Simulation summary

[r2SCAN+rVV10] clean NiSi(010) slab (Miller indices referred to the Pnma cell with b shortest), F atom (bonded to Si of the surface) of adsorbed atomic F, at a coverage of 0.89/nm² (remark: the thin slab distorts; the surface is metastable, as it has a lower form): bond length F-Si (to the surface) = 1.61 Å, height above the adsorbate-free surface's top heavy atom = 1.6 Å
[PBEsol at r2SCAN's lattice] 4H-silicon carbide, defect pair of F at the C position and Ti at the Si position (FC–TiSi), 4H polytype, -1 charge state, C1 symmetry: bond length F-Si (at the defect) = 1.637 Å
[PBEsol at r2SCAN's lattice] α-quartz SiO2 (space group P3221), S on O's site next to interstitial F, charge 0, C1 symmetry: bond length F-Si (at the defect) = 1.620 Å
[HSE06 at r2SCAN's lattice] silicon (Si), defect pair of a substitutional Au impurity and F in an interstitial position (Au_Si–F_i), -1 charge state, slightly distorted from Cs to C1 symmetry: bond length F-Si (at the defect, 64-site cell, one k-point) = 1.624 Å
[r2SCAN+rVV10] bare β-Si3N4 (0001) surface, F atom (bonded to Si of the surface; one of 2 alike) of reacted WF6 (split into F4W (on N and Si) and 2 × F (on Si)), at a coverage of 0.67/nm² (remark: the surface is metastable, as it has a lower form; other products may be lower): bond length F-Si (to the surface) = 1.58 Å, height above the adsorbate-free surface's top heavy atom = 1.0 Å